Crystal; Case; Functional; Remark; Result
an isolated pair of neutral Ni and Bi atoms; lowest electronic state found, relative to the separate atoms; scalar-relativistic CCSD(T); "not checked against measurements; lacks spin-orbit coupling, which matters here; less sure, as one determinant describes the pair poorly"; pair potential V(r) at r = 2 Å 0.134 eV
two-atom system of uncharged Ti and Co in free space; state: lowest found, energy reference: free atoms; scalar-relativistic CCSD(T); "not checked against measurements; less sure, as one determinant describes the pair poorly"; "pair potential V(r) at r = 1.2 Å 15.49 eV; pair potential V(r) at r = 1.3 Å 7.425 eV; pair potential V(r) at r = 1.5 Å 0.355 eV; pair potential V(r) at r = 1.6 Å -0.675 eV"